DFT results

According to PBEsol, AlCo3 (P-6m2, #187) (at p = 20 GPa) has a V/N of 10.2 Å^3/atom.